hybrid DFT (HSE06) gives MnRuIrGe (space group F$\bar{4}$3m, no. 216) a calculated band gap of 0.00 eV.
DFT (PBEsol) gives TaNb5Cd4 (space group Cmmm) a density of states within about 0.4 eV of the Fermi level of 0.648 states/eV per atom and an energy of mixing from Ta3Cd2 and Nb3Cd2 in the I4/mmm structure of -2.735 meV/atom.
r2SCAN+D3(BJ) gives S substituting for Te in CdHg2Se2Te (space group Cm) (1 in 6) a calculated gap between filled and empty levels of 0.043 eV.
PBEsol+D3(BJ) predicts that the (10-10) surface of UPdSn (space group P63/mmc) (12.8 Å film) (remark: doubtful: it includes the strain energy of another functional's geometry) has a surface energy of 2.16 J/m2.
DFT (r2SCAN) predicts that Sn2Si4CGe5 (space group R3) has a formation energy of 0.24 eV/atom.
DFT (r2SCAN) gives Cu3Au-type PdCu$_3$ a density of states within about 0.4 eV of the Fermi level of 0.353 states/eV per atom.
DFT (PBEsol) predicts that CsRb2Ag3As2 (space group R-3m) has an elastic constant C44 of 13.17 GPa, a Poisson's ratio (Hill average) of 0.294, a longitudinal speed of sound in a polycrystal of 2.675 km/s, a transverse speed of sound in a polycrystal of 1.445 km/s and an elastic Debye temperature of 155.2 K.
rev-vdW-DF2 predicts that a Pb$_{Ga}$ center (site 1 of 3) in La$_2$Pt$_3$InGa$_4$ (space group C222, no. 21) (1 in every 12 substituted) (remark: doubtful: it includes the strain energy of another functional's geometry) has a substitution energy of 1.53 eV.
r2SCAN+D3(BJ) predicts that a Se$_{Ta}$ center in wolframite-type ScTaO$_4$ (1 in every 4 substituted) has a substitution energy of 10.08 eV.
DFT (r2SCAN) predicts that the (010) surface of BaSr5O6 (space group C2/m) (16.5 Å film) has a surface energy of 1.37 J/m2.
DFT (PBEsol) gives the (110) surface of PbSe$_2$ (space group Pa$\bar{3}$, no. 205) (t$_{film}$ = 10.1 Å) an electron affinity of 3.44 eV.
DFT (r2SCAN) predicts that a V$_{Mg}$ (q = 0) center in MgTi$_2$C (space group R$\bar{3}$m, no. 166) (simulation box of 28 atoms) has a mean outward shift of the defect site's first shell of neighbours of -0.020 Å and a largest shift of a host atom of 0.050 Å.